Calculated properties

gas-phase reaction Co(dmae)3 → Co(dmae)2 + dmae, dmae: 2-dimethylaminoethoxo by a collision-limit estimate on PBE0-D3(BJ) (remark: not checked against measurements; a ground state's spin is unsure) => log10 of an upper bound on the high-pressure rate constant in s⁻¹ (200 °C) 4.2, log10 of an upper bound on the high-pressure rate constant in s⁻¹ (300 °C) 7.0, log10 of an upper bound on the high-pressure rate constant in s⁻¹ (400 °C) 9.0
gas-phase reaction SiHMe3 → SiMe3 + H by a collision-limit estimate on ωB97M(2)//PBE0-D3(BJ) (remark: not checked against measurements) => log10 of an upper bound on the high-pressure rate constant in s⁻¹ (200 °C) -26.9, log10 of an upper bound on the high-pressure rate constant in s⁻¹ (300 °C) -19.3, log10 of an upper bound on the high-pressure rate constant in s⁻¹ (400 °C) -13.9
the gas-phase reaction [CuBr]2 → 2 CuBr by a collision-limit estimate on r2SCAN-D4//PBE0-D3(BJ) (remark: not checked against measurements) => log10 of an upper bound on the high-pressure rate constant in s⁻¹ (200 °C) -9.1, log10 of an upper bound on the high-pressure rate constant in s⁻¹ (300 °C) -4.6, log10 of an upper bound on the high-pressure rate constant in s⁻¹ (400 °C) -1.4
gas-phase reaction Zr(CF3)(OMe)3 → Zr(OMe)3 + CF3 by a collision-limit estimate on ωB97M(2)//PBE0-D3(BJ) (remark: not checked against measurements) => log10 of an upper bound on the high-pressure rate constant in s⁻¹ (200 °C) -14.9, log10 of an upper bound on the high-pressure rate constant in s⁻¹ (300 °C) -8.8, log10 of an upper bound on the high-pressure rate constant in s⁻¹ (400 °C) -4.5
the gas-phase reaction GeH2(NCMe) → GeH2 + MeCN, NCMe: acetonitrile by a collision-limit estimate on ωB97M(2)//PBE0-D3(BJ) (remark: not checked against measurements) => log10 of an upper bound on the high-pressure rate constant in s⁻¹ (200 °C) 8.8, log10 of an upper bound on the high-pressure rate constant in s⁻¹ (300 °C) 10.0, log10 of an upper bound on the high-pressure rate constant in s⁻¹ (400 °C) 10.9
gas-phase reaction Hf(OH)3 → Hf(OH)2 + OH by a collision-limit estimate on PBE0-D3(BJ) (remark: not checked against measurements) => log10 of an upper bound on the high-pressure rate constant in s⁻¹ (200 °C) -41.0, log10 of an upper bound on the high-pressure rate constant in s⁻¹ (300 °C) -31.0, log10 of an upper bound on the high-pressure rate constant in s⁻¹ (400 °C) -24.0
gas-phase reaction Rh(CO)3 → Rh(CO)2 + CO by a collision-limit estimate on r2SCAN-D4//PBE0-D3(BJ) (remark: not checked against measurements) => log10 of an upper bound on the high-pressure rate constant in s⁻¹ (200 °C) 0.5, log10 of an upper bound on the high-pressure rate constant in s⁻¹ (300 °C) 3.4, log10 of an upper bound on the high-pressure rate constant in s⁻¹ (400 °C) 5.5
gas-phase reaction TiCl3(OMe) → TiCl3 + OMe by a collision-limit estimate on ωB97M-V//PBE0-D3(BJ) (remark: not checked against measurements; unsure, as CCSD(T) disagrees) => log10 of an upper bound on the high-pressure rate constant in s⁻¹ (200 °C) -21.9, log10 of an upper bound on the high-pressure rate constant in s⁻¹ (300 °C) -14.8, log10 of an upper bound on the high-pressure rate constant in s⁻¹ (400 °C) -9.8
gas-phase reaction GeMe2 → GeMe + Me by a collision-limit estimate on CCSD(T)//PBE0-D3(BJ) (remark: not checked against measurements; a structure keeps a stray imaginary mode) => log10 of an upper bound on the high-pressure rate constant in s⁻¹ (200 °C) -11.8, log10 of an upper bound on the high-pressure rate constant in s⁻¹ (300 °C) -6.7, log10 of an upper bound on the high-pressure rate constant in s⁻¹ (400 °C) -3.1
gas-phase reaction In(MeCp) → In + MeCp by a collision-limit estimate on r2SCAN-D4//PBE0-D3(BJ) (remark: not checked against measurements; spin-orbit coupling is treated only roughly) => log10 of an upper bound on the high-pressure rate constant in s⁻¹ (200 °C) -15.0, log10 of an upper bound on the high-pressure rate constant in s⁻¹ (300 °C) -9.5, log10 of an upper bound on the high-pressure rate constant in s⁻¹ (400 °C) -5.6
gas-phase reaction Ge(OEt)4 → Ge(OEt)3 + OEt by a collision-limit estimate on PBE0-D3(BJ) (remark: not checked against measurements) => log10 of an upper bound on the high-pressure rate constant in s⁻¹ (200 °C) -18.2, log10 of an upper bound on the high-pressure rate constant in s⁻¹ (300 °C) -11.3, log10 of an upper bound on the high-pressure rate constant in s⁻¹ (400 °C) -6.5
gas-phase reaction ZnCl(OtBu) → ZnCl + OtBu by a collision-limit estimate on PBE0-D3(BJ) (remark: not checked against measurements) => log10 of an upper bound on the high-pressure rate constant in s⁻¹ (200 °C) -18.4, log10 of an upper bound on the high-pressure rate constant in s⁻¹ (300 °C) -11.9, log10 of an upper bound on the high-pressure rate constant in s⁻¹ (400 °C) -7.4
gas-phase reaction SbBr → Sb + Br by a collision-limit estimate on r2SCAN-D4//PBE0-D3(BJ) (remark: not checked against measurements) => log10 of an upper bound on the high-pressure rate constant in s⁻¹ (200 °C) -14.9, log10 of an upper bound on the high-pressure rate constant in s⁻¹ (300 °C) -9.8, log10 of an upper bound on the high-pressure rate constant in s⁻¹ (400 °C) -6.2
gas-phase reaction Ru(C2H4)(CO)4 → Ru(C2H4)(CO)3 + CO by a collision-limit estimate on r2SCAN-D4//PBE0-D3(BJ) (remark: not checked against measurements) => log10 of an upper bound on the high-pressure rate constant in s⁻¹ (200 °C) 1.7, log10 of an upper bound on the high-pressure rate constant in s⁻¹ (300 °C) 4.6, log10 of an upper bound on the high-pressure rate constant in s⁻¹ (400 °C) 6.7
gas-phase reaction Si(CH2Ph)F3 → SiF3 + CH2Ph by a collision-limit estimate on ωB97M(2)//PBE0-D3(BJ) (remark: not checked against measurements) => log10 of an upper bound on the high-pressure rate constant in s⁻¹ (200 °C) -21.5, log10 of an upper bound on the high-pressure rate constant in s⁻¹ (300 °C) -14.3, log10 of an upper bound on the high-pressure rate constant in s⁻¹ (400 °C) -9.3
the gas-phase reaction Mo(CO)5(NMe3) → Mo(CO)4(NMe3) + CO by a collision-limit estimate on ωB97M-V//PBE0-D3(BJ) (remark: not checked against measurements) => log10 of an upper bound on the high-pressure rate constant in s⁻¹ (200 °C) 2.5, log10 of an upper bound on the high-pressure rate constant in s⁻¹ (300 °C) 5.1, log10 of an upper bound on the high-pressure rate constant in s⁻¹ (400 °C) 7.0
gas-phase reaction TeMe(tBu) → TeMe + tBu by a collision-limit estimate on ωB97M-V//PBE0-D3(BJ) (remark: not checked against measurements; spin-orbit coupling is treated only roughly) => log10 of an upper bound on the high-pressure rate constant in s⁻¹ (200 °C) -1.8, log10 of an upper bound on the high-pressure rate constant in s⁻¹ (300 °C) 1.8, log10 of an upper bound on the high-pressure rate constant in s⁻¹ (400 °C) 4.4
gas-phase reaction ZnH(iBu) → ZnH + iBu by a collision-limit estimate on r2SCAN-D4//PBE0-D3(BJ) (remark: not checked against measurements) => log10 of an upper bound on the high-pressure rate constant in s⁻¹ (200 °C) -11.0, log10 of an upper bound on the high-pressure rate constant in s⁻¹ (300 °C) -5.9, log10 of an upper bound on the high-pressure rate constant in s⁻¹ (400 °C) -2.2
gas-phase reaction Si(NMe2)3(OH) → Si(NMe2)2(OH) + NMe2 by a collision-limit estimate on ωB97M(2)//PBE0-D3(BJ) (remark: not checked against measurements) => log10 of an upper bound on the high-pressure rate constant in s⁻¹ (200 °C) -26.2, log10 of an upper bound on the high-pressure rate constant in s⁻¹ (300 °C) -18.1, log10 of an upper bound on the high-pressure rate constant in s⁻¹ (400 °C) -12.4
gas-phase reaction WCl3(OH)3 → WCl3(OH)2 + OH by a collision-limit estimate on PBE0-D3(BJ) (remark: not checked against measurements) => log10 of an upper bound on the high-pressure rate constant in s⁻¹ (200 °C) -13.1, log10 of an upper bound on the high-pressure rate constant in s⁻¹ (300 °C) -7.6, log10 of an upper bound on the high-pressure rate constant in s⁻¹ (400 °C) -3.7
gas-phase reaction [TaI5]2 → 2 TaI5 by a collision-limit estimate on r2SCAN-D4//PBE0-D3(BJ) (remark: not checked against measurements; at the collision or kT/h limit) => log10 of an upper bound on the high-pressure rate constant in s⁻¹ (200 °C) 13.0, log10 of an upper bound on the high-pressure rate constant in s⁻¹ (300 °C) 13.1
gas-phase reaction BCl(OiPr)2 → BCl(OiPr) + OiPr by a collision-limit estimate on CCSD(T)//PBE0-D3(BJ) (remark: not checked against measurements) => log10 of an upper bound on the high-pressure rate constant in s⁻¹ (200 °C) -42.4, log10 of an upper bound on the high-pressure rate constant in s⁻¹ (300 °C) -31.4, log10 of an upper bound on the high-pressure rate constant in s⁻¹ (400 °C) -23.7
gas-phase reaction Ir(dmp)3 → Ir(dmp)2 + dmp, dmp: 3-dimethylaminopropyl by a collision-limit estimate on r2SCAN-D4//PBE0-D3(BJ) (remark: not checked against measurements) => log10 of an upper bound on the high-pressure rate constant in s⁻¹ (200 °C) -6.1, log10 of an upper bound on the high-pressure rate constant in s⁻¹ (300 °C) -1.1, log10 of an upper bound on the high-pressure rate constant in s⁻¹ (400 °C) 2.5
gas-phase reaction GeMe3(CH2tBu) → GeMe3 + CH2tBu by a collision-limit estimate on CCSD(T)//PBE0-D3(BJ) (remark: not checked against measurements) => log10 of an upper bound on the high-pressure rate constant in s⁻¹ (200 °C) -16.0, log10 of an upper bound on the high-pressure rate constant in s⁻¹ (300 °C) -9.6, log10 of an upper bound on the high-pressure rate constant in s⁻¹ (400 °C) -5.2